Calculated properties

Formula & Case & Theory & Remark & Fermi level above the monoclinic HfO$_2$ VBM at which charge states -1 and -2 have equal formation energy [eV] \\
\hline
interstitial O near the interface of monoclinic HfO2(001) on amorphous SiO2 & 6.3 Å into the monoclinic HfO2 from interface 1, bonded to 3 Hf + 1 O at charge +2, bonded to 3 Hf at charge -2 & HISS & one site in one model; a metastable level in HSE06; the defect moves or rebonds away from this site; its depth differs with its charge; the same calculation in HSE06 missed its lab check & 2.46 \\